Calculated properties

[r2SCAN+rVV10] Cd2I3InTe2 (#156): formation energy = -0.6 eV per atom
[r2SCAN+rVV10] Li3Pt2Bi2 (R3m): width of the hyperbolic range of photon energy = 0.00 eV, chroma C* = 38, lightness L* = 76, redness a* = 13, yellowness b* = 36, least plasma energy over polarisations = 5.35 eV
[r2SCAN meta-GGA] CsC8 (cesium graphite) (#191): density = 2.96 g/cm³, energy above competing phases = -20 meV/atom, cohesive energy = 6.92 eV/atom, states at Fermi level = 0.21 per eV per atom
[r2SCAN+rVV10] VO(OH)2 (Pmc21): formation energy = -1.9 eV per atom